Calculated properties

At the r2SCAN+rVV10 level, the reaction NH3(g) + H* → NH2* + H2(g) (exchange with a surface group; the two bonds swap partners) at a surface Si atom on hydrogen-terminated 4H-SiC(11-20) surface (1.07 nm² supercell) (remark: its k-points omit Γ, so the gap may be too wide) shows a highest occupied level of the slab relative to the vacuum level before the reaction of -5.60 eV, a lowest unoccupied eigenvalue of the slab prior to the step (E_vac = 0) of -1.64 eV and a top of the slab's occupied states referenced to vacuum after the step once any gaseous product has left of -5.33 eV.

According to DFT (r2SCAN), H interstitial near the amorphous Y2O3/amorphous SiO2 interface (depth of 2.0 Å in amorphous SiO2 from interface 1, 1 O neighbor(s) in charge state +1, 1 Si neighbor(s) in charge state -1) (remark: one site in one model; a metastable level in HSE06; includes a wider rearrangement of the stack; the H stays a proton, with its electrons on the stack's own atoms; the same calculation in HSE06 missed its lab check) has a thermodynamic charge-state transition energy (+1/0) measured from the valence band top of amorphous Y2O3 of 4.11 eV.

At the PBEsol on rescaled r2SCAN geometries level, the substitutional Co-Ti pair (both on Cu sites) in Cu (space group Fm-3m) (108-site supercell, pair separation 2.48 Å, ideal site separation 2.53 Å, 4 common host neighbors, antiparallel spins) (remark: the same calculation in r2SCAN missed its lab check on indium's pairs in Cu and Ag; the functionals find different magnetic states) shows a binding energy (positive for attraction) of 0.461 eV.

According to transition-state theory on r2SCAN+rVV10 with PBEsol's prefactor, a single silver adatom at the B-type step edge, with its triangular microfacet, on zirconium (0001) (remark: this method missed its lab check on barriers; the slab's magnetism may be an artefact; only a scale, as the barrier is under 3 kT) has a k_terrace per path for hopping (T = 100 °C) of 9.2e+10 s⁻¹, a k_terrace per path for hopping (T = 250 °C) of 2e+11 s⁻¹ and a k_terrace per path for hopping (T = 400 °C) of 3e+11 s⁻¹.

At the LAK on r2SCAN geometries level, an O atom (bonded to 2 In and 1 Ga at 1.85 to 2.49 Å) in amorphous indium gallium zinc oxide with an atomic ratio of In:Ga:Zn = 4:1:1 (no defects, quench #7) (remark: such values missed their lab check; a learned potential made the glass) shows a ¹⁷O QCC (C_Q) of 3.79 MHz.

At the DFT (r2SCAN) level, Ru at an interstitial site (Ru(i)) in bixbyite Sc2O3 (remark: this charge state isn't settled) shows a d_min(Ru–O), q = +5 of 1.96 Å.

At the rev-vdW-DF2//r2SCAN+rVV10 level, the reaction 1/2 H2(g) → H(surface) on H adsorbed on clean Ru(10-10), coverage 8.7 nm⁻² (0.92 nm² surface cell) (remark: r2SCAN+rVV10 missed its lab check; its electronic state is in doubt; r2SCAN+rVV10's magnetism here may be an artefact) shows an average reaction energy from zero to this coverage of -0.58 eV and an incremental reaction energy, averaged from 6.5 per nm² up to this coverage of -0.60 eV.

At the rev-vdW-DF2 level, Al(Me-amd)Cl2 adsorbed on Al/Cu-terminated θ-CuAl2(101) (Me-amd: N,N'-dimethylacetamidinate) (remark: some starts fell apart, so it may be short-lived) shows a change in zero-point vibrational energy (ZPVE) upon adsorption of 0.03 eV, a net adsorbate charge (Bader partitioning of the electron density) of -0.40 e, a work function change upon adsorption at one adsorbate per 1.41 nm² of -0.47 eV and a maximum harmonic vibrational wavenumber of the adsorbate of 3075 cm⁻¹.

According to DFT (PBEsol), the band of the bend of OH bonded to Si (mixed with the Si-O stretch of OH bonded to Si; the 3rd highest in wavenumber of 3 such; 2 modes per cell) at the reacting site before the step Sn-O-H* + HfCl4 → Sn-O-HfCl3* + HCl (earlier: SnCl4 binds at O-H and loses Cl as HCl, then H2O replaces the grafted group's Cl with OH, releasing HCl (three times)) on (101) surface of α-cristobalite SiO2 with 4.9 Q³ silanols/nm² (cell area 1.6 nm²) (remark: such values missed their lab check in r2SCAN+rVV10) has an intensity-weighted centroid of the harmonic frequencies of 866 cm⁻¹.

According to binary-encounter-Bethe (BEB) theory on G0W0 levels//ωB97X-D3(BJ), gaseous Ti(NMe2) (name: (dimethylamido)titanium) (remark: not checked against measurements; a ground state's spin is unsure) has a total ionization cross section at an incident electron energy of 8 eV of 0.701 Å², a total ionization cross section at an incident electron energy of 10 eV of 1.90 Å², a total ionization cross section at an incident electron energy of 12 eV of 3.03 Å², a total ionization cross section at an incident electron energy of 15 eV of 4.72 Å², a total ionization cross section at an incident electron energy of 20 eV of 7.69 Å² and a total ionization cross section at an incident electron energy of 30 eV of 11.4 Å².

According to DFT (r2SCAN), Al substituting for Si at the coincidence interface of Si-terminated NiSi2(111) with N-terminated TiN(111) (one solute atom per 0.88 nm², matched at 7:12 surface cells, rotated by 10.9°, TiN strained by -2.8% and -2.8%) (remark: not checked against measurements; an idealized interface, with no sites tried inside the TiN; may not be fully relaxed; the conductor would break within itself first; the fracture surfaces are metastable) has a free-surface segregation energy from a substitutional site in bulk NiSi2 (negative if bound), solute on the NiSi2 fracture surface of 0.14 eV.

At the r2SCAN-D4//ωB97X-D3(BJ) level, the gas-phase dissociative electron attachment e⁻ + TaO(OH)(OtBu)2 → Ta(OH)(OtBu)2 + O⁻ (remark: not checked against measurements) shows a thermodynamic threshold (T = 0 K) of 6.78 eV.

At the DFT (PBEsol) level, a supported Al_6 cluster on bare RuAl(110) (putative global minimum, unreacted with the surface) (remark: the same calculation in r2SCAN+rVV10 missed its lab check; a larger cell may hold a lower, longer shape) shows an energy gain per atom on clustering of isolated adatoms (positive if clustering is favorable) of -0.01 eV, a detachment energy of one atom to an isolated adatom of 0.09 eV, an energy per metal atom referenced to the bulk phase of the metal of -0.76 eV, an average binding energy per atom of the supported cluster, free-atom reference (positive = bound) of 4.57 eV, an E_4 + E_2 − EN (adsorbed clusters, N the total number of atoms) of 0.17 eV and an E_3 + E_3 − EN (adsorbed clusters, N the total number of atoms) of -0.13 eV.

At the LAK ΔSCF on r2SCAN geometries level, a Zn atom (neighbours O at 1.95, 2.09, 2.14 and 2.46 Å; H at 1.67 Å; nearest metal Zn at 2.88 Å; 1.67 Å from the defect) at an O vacancy holding one H (charge +1; as H on metal; the missing O was bonded to 1 Ga and 2 Zn; nearest metals Zn at 1.7 Å, Zn at 2.0 Å, Ga at 2.9 Å, Ga at 3.0 Å and Ga at 3.4 Å) in amorphous Ga-Zn oxide (Ga:Zn = 1:1) (remark: not checked against measurements; a learned potential made the glass; without the cell's charged background, about 0.2 eV higher per unit of positive charge) shows a zinc 2p core-level binding energy minus its mean value in the film without defects of 0.55 eV.

At the DFT (r2SCAN) level, a free-standing 1.6 nm diameter [100] nanowire of TiN (space group Fm-3m) (90 atoms per repeat, as Ti45N45) (remark: not checked against measurements) shows an E − E_bulk per atom at 0 K of 0.291 eV atom⁻¹ and an excess energy per unit nominal surface area at 0 K of 1.97 J m⁻².

According to PBEsol on rescaled r2SCAN geometries, a substrate-free layer, 0.87 nm thick, parallel to the (111) plane of TiSi2 (titanium silicide) (space group Fddd) (a<b<c axis convention, 14 atomic layers, both sides ending in Si with the cut 0.28 Å above the next Si layer, ordered layer of adsorbed F (4.4 atoms/nm²) on the top surface, evaluated at 300 K for current along [10-1]) (remark: not checked against measurements; for the clean film: partly reconstructed from the ideal cut) has a ballistic conductance normalized to the clean-film value in the same crystallographic direction of 0.844.

At the LAK on r2SCAN geometries level, an O atom (bonded to 1 Ga and 3 Zn; 3.39 Å from the defect) at an O vacancy (charge +2; the missing O was bonded to 2 Ga and 2 Zn; nearest metals Ga at 2.1 Å, Ga at 2.3 Å, Zn at 2.4 Å, Zn at 2.7 Å and Ga at 3.6 Å) in Ga-Zn-O in the amorphous phase (Ga:Zn at. ratio 2:1) (remark: such values missed their lab check; a learned potential made the glass; the sign means little, as η is near 1) shows a ¹⁷O QCC (C_Q) of -2.23 MHz.

At the r2SCAN with semicore states level, an O atom (bonded to 2 Ga and 1 Zn at 1.84 to 1.88 Å) in amorphous indium gallium zinc oxide with an atomic ratio of In:Ga:Zn = 1:2:1 (no defects, quench #8) (remark: such values missed their lab check; a learned potential made the glass) shows a ¹⁷O QCC (C_Q) of 6.00 MHz.

According to r2SCAN with semicore states, an O atom (bonded to 3 Ga at 1.86 to 1.97 Å) in Ga-Zn-O in the amorphous phase (Ga:Zn at. ratio 5:1) (no defects, quench #4) (remark: such values missed their lab check; a learned potential made the glass) has a ¹⁷O QCC (C_Q) of 5.17 MHz.

According to r2SCAN+rVV10, polar orthorhombic (Pca21) Hf0.5Zr0.5O2 with Ba on 3.12% of the cation sites and compensating vacancies on 1.56% of the O sites (clamped to the polar phase's (001) plane at -2% biaxial strain, in its own lowest orientation, one quasi-random Zr16Hf15BaO63 cell) (remark: not checked against measurements) has a min(apc, bpc, cpc) of 4.942 Å, a pseudocubic lattice parameter bpc, with apc ≤ bpc ≤ cpc of 5.167 Å and a longest pseudocubic lattice constant of 5.289 Å.

According to r2SCAN+rVV10, the reaction La(CH3COO)2* + Cl* → La vacancy + LaCl(CH3COO)2(g) at a top La atom (originally bonded to 8 Cl) on LaCl3(10-10) (1.96 nm² cell) (remark: not checked against measurements) has a ΔE_des of the etch product of 5.06 eV.

According to RPBE//r2SCAN+rVV10, the reaction NH2N(CH3)2(g) → NH2* + N(CH3)2* (dissociative adsorption; NH2 goes to the Ga rest atom and N(CH3)2 to the Ga adatom) at an adatom and the nearest rest atom (bare Ga and bare Ga) on bare GaN(0001)-2×2 surface with Ga adatoms (1.05 nm² surface cell) (remark: not checked against measurements) has a reactant adsorption energy (negative if bound) of -0.41 eV and an energy change on going from the separated reactants to the product of -2.61 eV.

According to HSE06-D3(BJ)//r2SCAN+rVV10, the etch step (*Ge)(*GeH)2Ge• + Cl2(g) → (*Ge)(*GeH)2GeCl + Cl(g) (the dangling bond taking Cl from Cl2) on H-terminated Ge(110) (one H per surface Ge atom) (1.36 nm² surface cell) (remark: its k-points omit Γ, so the gap may be too wide) has a computed thin-slab bandgap (before the etch step, surface states included) of 1.14 eV, a highest occupied level of the slab relative to the vacuum level before reaction of -5.04 eV and a vacuum-referenced lowest unoccupied eigenvalue of the slab prior to the step of -3.90 eV.

At the DFT (r2SCAN) level, a substrate-free layer, 3.96 nm thick, parallel to the (010) plane of ZrSi2 (zirconium silicide) (space group Cmcm) (atomic layers: 26, termination: Si on Zr (both surfaces), as-cut outer layer spacing: 2.14 Å) (remark: not checked against measurements) shows an energy per atom relative to the bulk crystal at 0 K (excess atoms referenced to diamond-structure Si) of 0.111 eV atom⁻¹ and an excess energy per unit nominal surface area at 0 K with diamond-structure silicon as the reference for surplus atoms of 2.11 J m⁻².